PBE run on CSi7 (space group R3), +1.6% biaxial strain in the (0001) plane finished: V/N = 17 A^3/atom
PBEsol run on lithium scandate (space group No. 141) finished: V/N = 10 A^3/atom
MACE-MPA-0 (machine-learned potential) run on Ti-V-Mn-Zn compound Ti2VMn2Zn3 (space group No. 38) finished: V/N = 14 A^3/atom
PBEsol run on TiGe2TaO6 (space group No. 225), under 4 GPa finished: V/N = 12 A^3/atom
r²SCAN run on HfRhGe (space group P-62m) finished: V/N = 16 A^3/atom
rev-vdW-DF2 run on W2SSe2Te (space group P3m1), P3m1 order with 22% unlike pairs finished: V/N = 21 A^3/atom
PBE+U run on Gd2PdGa12 (space group P4/nbm) finished: V/N = 19 A^3/atom
MACE-MPA-0 (machine-learned potential) run on Hf4W (space group P-3m1), at 0.5 GPa finished: V/N = 21 A^3/atom